First-principles data

r2SCAN+rVV10 run on WS2 [R-3m] finished: density = 7.21 g cm⁻³, energy relative to competing phases = 15 meV per atom, energy of cohesion = 5.75 eV atom⁻¹ [lab value: WS2 (P63/mmc): cohesive energy = 5.78 eV per atom; WS2 (phase not stated): density = 7.5 g/cm³ (hexagonal)]
r2SCAN+U+rVV10 run on AgWF8 [P63mc] finished: site magnetic moment (max.) = 0.37 Bohr magnetons, saturation magnetic polarisation Js = 0.00 T, energetic preference for ferromagnetism over the lowest-lying alternative ordering = -43 meV per magnetic atom